Computed values

Within r2SCAN meta-GGA, In<sub>3</sub>Nb<sub>12</sub>Zn (space group Pmmm) is found to have a hyperbolic window width of 0.00 eV and a ⟨ε<sub>2</sub>^inter⟩ (800–2500 nm) of 48.
Within r2SCAN meta-GGA, B<sub>4</sub>Ti<sub>3</sub> (space group Immm) is found to have an imaginary part of the interband dielectric function at 0.5 eV of 33, an imaginary part of the interband dielectric function at 0.75 eV of 28, an imaginary part of the interband dielectric function at 1 eV of 29, an imaginary part of the interband dielectric function at 1.25 eV of 20, an imaginary part of the interband dielectric function at 1.5 eV of 17 and an imaginary part of the interband dielectric function at 2 eV of 18.
Within r2SCAN meta-GGA, In<sub>4</sub>K (space group I4/mmm) is found to have a CIE 1976 lightness of 83, an a* coordinate in CIELAB color space of -3, a color parameter b* of 6 and a CIELAB chroma C* of 7.
Within r2SCAN meta-GGA, NiSe<sub>2</sub>Te (space group P1) is found to have an electronic density of states N(E<sub>F</sub>) with SO coupling of 0.27 per eV per atom.
CuGe<sub>4</sub>La<sub>2</sub>Rh<sub>3</sub> (space group P-4m2) was studied in HSE06 hybrid DFT, where its calculated energy band gap equals 0.0 eV.
CrIr<sub>2</sub>Mo (space group Pmm2) was studied in r2SCAN meta-GGA, where its maximum integrated spin magnetization within an atomic sphere equals 2.54 μB.
Within r2SCAN meta-GGA, Li<sub>4</sub>P<sub>2</sub>Ra (space group R-3m) is found to have a m<sub>e</sub>* (DOS) of 1.0 mₑ, a N<sub>c</sub> at 300 K of 2.5e+19 cm^-3, a splitting between the lowest and second-lowest conduction bands of 1.47 eV, a hole effective mass m<sub>p</sub>* of 0.85 mₑ, a m<sub>dh</sub>* of 1.6 mₑ and a hole effective density of states (Nv) at 300 K of 5.3e+19 cm^-3.
Within r2SCAN+rVV10 shifted to the HSE06 gap, Cs<sub>2</sub>GdHoSe<sub>4</sub> (space group P-3m1) is found to have an index of refraction at 589 nm for light polarized perpendicular to the c-axis of 2.48 and a real part of the refractive index for E ∥ c at 589 nm of 2.38.
As<sub>5</sub>Ca<sub>3</sub>Cu<sub>6</sub> (space group Pmmn) was studied in r2SCAN meta-GGA, where its average net Bader charge per Ca atom equals 1.42 e, its average net Bader charge per Cu atom equals 0.06 e and its average net Bader charge per As atom equals -0.92 e.
AuF<sub>5</sub>Rb<sub>2</sub> (space group P4/mmm) was studied in HSE06 hybrid DFT, where its calculated energy band gap equals 2.1 eV.
Ag<sub>3</sub>Al<sub>2</sub>Zn<sub>2</sub> (space group P-1) was studied in r2SCAN meta-GGA, where its shear modulus μ equals 34.1 GPa, its Young modulus equals 91.7 GPa, its ν equals 0.35, its ρ equals 7.57 g/cm^3, its B equals 98.3 GPa and its A^U equals 0.87.
Within r2SCAN+rVV10, ZnBeTe2 (space group R3m) is found to have an average QTAIM atomic volume of Zn of 16.2 Å3, an average QTAIM atomic volume of Be of 3.3 Å3 and an average QTAIM atomic volume of Te of 40.8 Å3.
Within r2SCAN meta-GGA, B<sub>2</sub>CoNi (space group Amm2) is found to have a 400–700 nm absorption cross section per volume of a sphere in water in the small-particle limit of 15 μm²/μm³ and a 700–1350 nm absorption cross section per volume of a sphere in water in the small-particle limit of 5.1 μm²/μm³.
C6H8BrNO (space group P21/c) was studied in r2SCAN+rVV10, where its E<sub>f</sub> equals -0.3 eV atom⁻¹.
Within HSE06 hybrid DFT, Cd<sub>2</sub>MnTe<sub>3</sub> (space group P3m1) is found to have a calculated direct gap E<sub>g</sub>^dir of 2.01 eV and a calculated band gap including spin-orbit coupling of 1.82 eV.
Within HSE06 hybrid DFT, Ba<sub>6</sub>S<sub>4</sub>Sb (space group Cmcm) is found to have a calculated energy band gap of 0.0 eV.
Within r2SCAN+rVV10, AuHgTe<sub>2</sub>Tl (space group P2/c) is found to have a Drude plasma frequency of 0.51 eV, a v<sub>F</sub>,rms of 3.24 ×10⁵ m/s, a ρ<sub>0λ</sub> product of 714 ×10⁻¹⁶ Ω m², a lowest plasma frequency ω<sub>p</sub> of 0.49 eV, an ω<sub>p</sub>,max of 0.54 eV and a product of resistivity and electron mean free path along the most favourable axis of 661 ×10⁻¹⁶ Ω m².
Na4LiCoF8 (space group Cmmm) was studied in r2SCAN+U, where its Θ<sub>CW</sub> equals -1.4 K.
Cl<sub>2</sub>F<sub>4</sub>K<sub>2</sub>W (space group C2/m) was studied in r2SCAN+U, where its V/N equals 20 Å3/atom.
Mn<sub>4</sub>Ti<sub>5</sub>V (space group P4/mmm) was studied in r2SCAN meta-GGA, where its 400–700 nm absorption cross section per volume of a sphere in water in the small-particle limit equals 12 μm²/μm³ and its 700–1350 nm absorption cross section per volume of a sphere in water in the small-particle limit equals 7.1 μm²/μm³.
C11b CuHf<sub>2</sub> was studied in r2SCAN meta-GGA, where its average net Bader charge per Cu atom equals -1.22 e.
Within r2SCAN meta-GGA, In<sub>12</sub>PtY<sub>4</sub> (space group Im-3m) is found to have a reflectance dip wavelength of 720 nm and a R at the reflectance dip of 62 %.
AgIn<sub>6</sub>Mg<sub>5</sub> (space group Immm) was studied in r2SCAN meta-GGA, where its imaginary part of the interband dielectric function at 3 eV equals 6.5 and its imaginary part of the interband dielectric function at 5 eV equals 1.4.
Br<sub>8</sub>Co<sub>2</sub>Fr<sub>3</sub> (space group R-3m) was studied in r2SCAN meta-GGA, where its mean local plus induced spin moment per Co atom equals 3.49 μB.